rhombohedral Ti2PtNiSi2 (R3m, No. 160)
functional: r²SCAN
G_VRH: 86.39 GPa
Young's modulus (Voigt–Reuss–Hill average): 222.1 GPa
elastic constant C11: 291.7 GPa
elastic constant C12: 117.8 GPa
elastic constant C13: 104.9 GPa

WRhPd6 (P4/mmm)
functional: SevenNet-l3i5 (machine-learned potential)
G_VRH: 57.28 GPa
Young's modulus (Voigt–Reuss–Hill average): 156.6 GPa
elastic constant C11: 285.8 GPa
elastic constant C12: 125.2 GPa
elastic constant C13: 176.0 GPa
elastic constant C33: 245.1 GPa

Sn6Pb2TeSe7 (I4/mmm)
functional: r²SCAN
mean atomic volume: 28.6 Å^3/atom

orthorhombic Cu2InSn (Cmmm, No. 65)
functional: PET-OMat-S (machine-learned potential)
remark: doubtful: it relaxed to a cell whose proportions differ from the given one's by over 8%
mean atomic volume: 18.3 Å^3/atom

rhombohedral NiNa2Mn2O6 (R3, No. 146)
functional: PBEsol
net magnetic moment μ: 0.18 Bohr magnetons per atom

orthorhombic PbAg2GeO4 (I222, No. 23)
functional: MACE-MPA-0 (machine-learned potential)
ΔE_f: -1.04 eV per atom

orthorhombic Sc2S3 (Fddd, No. 70), under 1 GPa pressure
functional: r²SCAN
mean atomic volume: 21.0 Å^3/atom

rhombohedral LaInAl2O6 (R32, No. 155)
functional: SevenNet-l3i5 (machine-learned potential)
remark: without LO-TO splitting
highest optical phonon frequency at Γ: 726 cm^-1

rhombohedral Pb2Cd2SSe3 (R3m, No. 160)
functional: LDA+U
hole eff. mass (directional harmonic avg.): 0.649 mₑ

Sc6LuGaO (F-43m)
functional: r²SCAN
ΔE_f: -0.78 eV per atom

In2PbCl2Br2 (C2/m), +1.2% biaxial strain in the (001) plane
functional: DD-r²SCANH
calculated energy gap: 2.85 eV

Ba4AgP (P2/m)
functional: LDA
electronic DOS in a window of about ±0.2 eV centered on the Fermi energy: 0.816 states/eV per atom